Simulation summary

| Formula | Space group | Case | Theory | Maximum first-shell bond length around tantalum [angstrom] | (010) out-of-plane strain [%] |
|---|---|---|---|---|---|
| tantala | No. 59 | -1% (010) biaxial strain | DFT (PBE) | 2.241 | 0.798 |